Calculated properties

InP in F-43m, ordered alloy with Si on 1 of 8 In sites, neutral In7SiP8 cell of symmetry F-43m, in shear on (111) along [11-2], other stresses relaxed by DFT (r2SCAN) => strain energy (at 21% shear strain) 47.3 meV/atom, strain energy (at 24.5% shear strain) 63.6 meV/atom, strain energy (at 28% shear strain) 81.7 meV/atom, strain energy (at 31.5% shear strain) 101.3 meV/atom, strain energy (at 35% shear strain) 121.5 meV/atom, strain energy (at 37.1% shear strain) 133.9 meV/atom
Al₃Ir in #194, Na₃As prototype, [2-1-10] tensile loading, all other stresses zero by DFT (r2SCAN) (remark: past the first instability in r2SCAN) => strain energy (at 5% tensile strain) 17.2 meV/atom, strain energy (at 7.5% tensile strain) 40.5 meV/atom, strain energy (at 10% tensile strain) 72.9 meV/atom, strain energy (at 12.5% tensile strain) 112.5 meV/atom, strain energy (at 15% tensile strain) 157.7 meV/atom, strain energy (at 17.5% tensile strain) 206.6 meV/atom
tungsten in #229, ordered alloy formed by replacing 1 out of every 16 W atoms with Se, W₁₅Se cell in Pm-3m, no net charge, uniaxial-stress tension in [100], other stress components zero by DFT (r2SCAN) => strain energy (at 1% tensile strain) 1.8 meV/atom, strain energy (at 2.5% tensile strain) 10.6 meV/atom, strain energy (at 5% tensile strain) 39.6 meV/atom, strain energy (at 7.5% tensile strain) 82.2 meV/atom, strain energy (at 10% tensile strain) 134.2 meV/atom, strain energy (at 12.5% tensile strain) 191.7 meV/atom
germanium in #227, ordered alloy formed by replacing 1 out of every 32 Ge atoms with Si, cell formula Ge₃₁Si, SG I-43m, charge 0, tensile axis [111], other σij = 0 by DFT (r2SCAN) => strain energy (at 15% tensile strain) 184.7 meV/atom, strain energy (at 17.5% tensile strain) 235.6 meV/atom, strain energy (at 20% tensile strain) 286.5 meV/atom